formula	space group	theory	result
Al1 La2 O6 Sc1	C2/m	r2SCAN	⟨d⟩ from the Sc site to its 6 NNs 2.082 Å
In2 Mo1 O6	P-31m	PET-OMat-S (machine-learned potential)	Voigt–Reuss–Hill shear modulus 85.04 GPa; aggregate Young's modulus Y (VRH) 219.7 GPa; c11 295.2 GPa; c12 131.0 GPa; c13 126.3 GPa; c33 233.6 GPa
Au1 Ge2 Pt1 Zn2	R-3m	SevenNet-l3i5 (machine-learned potential)	c11 69.41 GPa; c12 77.80 GPa; c13 64.48 GPa; c33 88.42 GPa; c44 4.78 GPa
C2 N2 Se2 Sr1	C2/c	r2SCAN	ΔHf -0.47 eV/atom